rev-vdW-DF2 run on CH2OH* dissociation into CHOH* and H* on the Si-terminated C49-TiSi2(021) surface (a < c < b) (remark: this method missed its lab check) finished: activation barrier from the adsorbed reactant = 1.01 eV
RPBE//rev-vdW-DF2 run on the reaction OH* → H* + O* on Rh(111) precovered with 9.9 O per nm², 1.01 nm² cell (remark: the layer rearranges into a higher form than its reference, and a lower one may exist; the search may have missed a lower arrangement of the layer) finished: activation barrier from the adsorbed reactant = 1.46 eV, energy of the transition state less that on the clean surface, both relative to the gas = 1.37 eV
RPBE//rev-vdW-DF2 run on *C2H4 → *CH2CH + *H on NbSi2(10-12) (Si-terminated) finished: activation barrier from the adsorbed reactant = 0.91 eV, energy of the transition state relative to the gas-phase reactant = 0.43 eV
RPBE//rev-vdW-DF2 run on elementary step H2* → 2H* on Mo(321) with a F precoverage of 10.8 × 10¹⁴ atoms/cm², surface cell area 1.11 nm² finished: activation barrier from the adsorbed reactant = 0.60 eV, reverse activation barrier from the separately adsorbed products = 0.86 eV, energy of the transition state relative to the gas-phase reactant = 0.62 eV
RPBE//rev-vdW-DF2 run on CH3C(CH)CH3* → CH3C(C)CH3* + H* on Ru(0001) finished: activation barrier from the adsorbed reactant = 0.09 eV
optB88-vdW//rev-vdW-DF2 run on the reaction AlCl3I* → AlCl3* + I* on Al-terminated θ-CuAl2(001) (remark: the same calculation in rev-vdW-DF2 missed its lab check) finished: activation barrier from the adsorbed reactant = 0.01 eV
rev-vdW-DF2 run on reaction cyclo[CH2CH2CH2CHCHCH]* → chd* + H* on Si-terminated TiSi(210) (axes b < c < a), chd: 1,3-cyclohexadiene (remark: this method missed its lab check) finished: activation barrier from the adsorbed reactant = 0.81 eV
rev-vdW-DF2 run on transfer of one bromine atom from adsorbed Mo(NH2)Br to the Mo/N-terminated β-Mo2N(001) surface to leave adsorbed Mo(NH2) (remark: this method missed its lab check; the program warned about an electronic state) finished: activation barrier from the adsorbed reactant = 0.55 eV
rev-vdW-DF2 run on the reaction CH2OH* → HCHO* + H* on Ir(211) (remark: this method missed its lab check) finished: activation barrier from the adsorbed reactant = 0.59 eV
r2SCAN+rVV10//rev-vdW-DF2 run on reaction Al(CH3CH(CH3)O)(N(CH3)2)2* → Al(CH3CH(CH3)O)(N(CH3)2)* + N(CH3)2* on Al-terminated Al3Ti(110) (remark: the same calculation in rev-vdW-DF2 missed its lab check) finished: activation barrier from the adsorbed reactant = 0.73 eV, energy of the transition state relative to the gas-phase reactant = -2.51 eV
rev-vdW-DF2 run on reaction Al(Me-amd)(CH3)2* → Al(CH3)2* + Me-amd* on Ni(111), Me-amd: N,N'-dimethylacetamidinate (remark: this method missed its lab check) finished: activation barrier from the adsorbed reactant = 0.37 eV, energy of the transition state relative to the gas-phase reactant = -1.42 eV
RPBE//rev-vdW-DF2 run on the reaction Al(N(CH3)2)(EtCp)* → Al(N(CH3)2)* + (EtCp)* on Al-terminated RuAl(100) finished: activation barrier from the adsorbed reactant = 0.69 eV
r2SCAN+rVV10//rev-vdW-DF2 run on the reaction AlH2(N(CH3)2)* → AlH2* + N(CH3)2* on Al/Co-terminated CoAl(110) (remark: the same calculation in rev-vdW-DF2 missed its lab check; the slab's lower magnetic state isn't used) finished: activation barrier from the adsorbed reactant = 1.05 eV, energy of the transition state relative to the gas-phase reactant = -3.04 eV
RPBE//rev-vdW-DF2 run on the reaction SiI3CH2CHCH2* → SiI2CH2CHCH2* + I* on Si-terminated MnP-type RhSi(011) (axes b < a < c) finished: activation barrier from the adsorbed reactant = 1.20 eV, energy of the transition state relative to the gas-phase reactant = 1.19 eV
rev-vdW-DF2 run on the reaction CH3CHNHCH3* → CH3CNHCH3* + H* on Ni/Si-terminated NiSi(111) (remark: this method missed its lab check; the barrier may be too low, as DFT didn't follow the whole path) finished: activation barrier from the adsorbed reactant = 1.17 eV
rev-vdW-DF2 run on the reaction CH3NC(CH3)N* → CH3C(N)NCH2* + H* on Cu(111) (remark: this method missed its lab check) finished: activation barrier from the adsorbed reactant = 1.24 eV